Simulation summary

Sr4BiNTe (I4mm) | r²SCAN shifted to the HSE06 gap with spin–orbit coupling | calculated offset of the absorption onset above the band gap: 0.40 eV | direct-transition absorption onset at α = 10 × 10⁴ cm⁻¹: 2.52 eV | linear absorption coefficient (direct transitions, 589 nm): 6.1 per μm | ideal solar cell efficiency for a 0.5 μm thick absorber with direct absorption only: 20.1 %
SrCuSeF (P4/nmm) | r²SCAN shifted to the HSE06 gap | static refractive index n(0): 2.30 | electronic dielectric constant: 5.28 | 589 nm refractive index: 2.44 | Δn (long-wavelength limit): 0.134 | birefringence at a wavelength of 589 nm: 0.200 | direct-transition absorption onset at α = 1 × 10⁴ cm⁻¹: 2.53 eV